Simulation summary

atomic Mo adsorbed on Mo(321) was studied in optB88-vdW//rev-vdW-DF2 (remark: the same calculation in rev-vdW-DF2 missed its lab check), where its formation energy (against Mo(s)) equals 0.50 eV.
Within r2SCAN ΔSCF on r2SCAN+rVV10 geometries, a C atom (in C9H24HfN3; bonded to 3 H and N; one of 3 alike) of the adsorbed product of the step Ge-H* + Hf(NEtMe)4 → Ge-Hf(NEtMe)3* + HNEtMe on Ge(100)-(2×1) with the dangling bond of every dimer atom saturated by one H (surface coverage 0.78 nm⁻²) (remark: not checked against measurements; the product may have lower forms) is found to have a core-level C 1s binding-energy shift (relative to C bonded to 3 H and N in gaseous Hf(NEtMe)4) of -0.58 eV, an initial-state part of the C 1s shift (relative to C bonded to 3 H and N in gaseous Hf(NEtMe)4) of 1.04 eV and a final-state (screening) part of the C 1s shift (relative to C bonded to 3 H and N in gaseous Hf(NEtMe)4) of -1.62 eV.
anatase TiO2 with 1 Zn for Ti and 2 Ta for Ti in 8 formula units (lowest arrangement found, stress-free, space group Cm, the ideal anatase cell's axes a ≤ b) was studied in DFT (PBEsol) (remark: the same calculation in r2SCAN+rVV10 missed its lab check; the cell is polar, so this may be a frozen ferroelectric's response), where its soft-mode frequency along a equals 50 cm-1, its soft-mode frequency along b equals 48 cm-1, its soft-mode frequency along c equals 282 cm-1, its soft-mode share of the ionic permittivity along a equals 0.30, its soft-mode share of the ionic permittivity along b equals 0.13 and its soft-mode share of the ionic permittivity along c equals 0.17.
Within PBEsol on r2SCAN geometries, Co migration by the vacancy mechanism in RuAl (Pm-3m) (on Al's site, paired with a vacancy of Al) (remark: not checked against measurements; an upper bound; activation energies built on it missed their lab check) is found to have a migration barrier (in all three dimensions) of 3.13 eV and a top of the highest hop in which the guest moves (above the lowest guest-vacancy pair) of 1.58 eV.